Simulation summary

Formula & Symmetry & Case & Functional & Remark & Result \\
\hline
NbTaO$_5$ & P2$_1$/m & (0 1 0) surface, 5.7 Å film & HSE06@PBE & - & calculated smallest valence-to-conduction band gap at the same k-point 4.516 eV \\
Ni$_7$Fe$_5$ & C2/m & (1 0 0) surface, 5.3 Å film & r²SCAN & - & electronic density of states near the Fermi level (within about 0.2 eV) 0.933 states/eV per atom; near-E$_F$ spin polarization -64.01 %; maximum local spin moment 3.252 μ_B \\
MoWSe$_2$Te$_2$ & Cm & isolated sheet, 1 layer & LDA & doubtful: it includes the strain energy of another functional's geometry & enthalpy of formation -0.38 eV per atom \\
Pt$_4$HfSe$_9$Te & P3m1 & - & LDA & - & electronic density of states near the Fermi level (within about 0.4 eV) 0.271 states/eV per atom \\
Sr2AlTe4 & P21/m & - & r²SCAN & - & cell volume per atom 34.2 Å³/atom \\
BeK$_2$Rb$_2$As$_2$ & - & (11$\bar{2}$0) thin film, about 8 Å thick (on the ordered crystal's own axes), with Mg for the outermost Be & GGA-PBEsol & - & mean nearest-neighbour distance 2.865 Å; distance between the outermost atomic planes 6.646 Å; nearest-neighbour distance from a substitution site to the rest of the slab 2.449 Å \\
Ge$_7$S$_3$Se$_2$Te$_2$ & Cm & - & GGA-PBEsol & - & unit cell dimension a 17.28 Å; b-axis length 3.938 Å; cell parameter along the c axis 10.06 Å \\
Ga$_3$Al$_5$P$_2$Sb$_6$ & Pm & - & GGA-PBEsol & - & cell volume per atom 26.8 Å³/atom \\